Computed values

r²SCAN predicts that Mo2Si3 [P-4c2] has a density of states within about 0.4 eV of the Fermi energy of 0.545 states/eV per atom.
HISS gives intermetallic Pd3Cu7 [C2/m, monoclinic] (uniaxial strain ε = +2.4% along [001]) a calculated bandgap of 0.00 eV.
HSE predicts that CsHgTlCl6 [P312] (+3% uniaxial strain along [11-20]) (remark: doubtful) has a harmonic average of the effective mass of holes over crystal directions of 7.635 m₀.
MACE-MPA-0 (machine-learned potential) gives Y6FeO12 (yttrium iron oxide) [R-3, rhombohedral] a VRH shear modulus G of 43.42 GPa, a Young's modulus E in the Hill approximation of 117.3 GPa, an elastic stiffness constant C11 of 190.3 GPa, an elastic stiffness constant C12 of 105.7 GPa, an elastic stiffness constant C13 of 90.74 GPa and an elastic stiffness constant C33 of 220.9 GPa.